Computed values

| compound | space group | system | functional | ρ × λ parallel to the c axis [10⁻¹⁶ Ω m²] |
|---|---|---|---|---|
| Ta2W2Ag | I4/mmm | on the lattice of Ta2W2Ru | DFT-r2SCAN | 17.73 |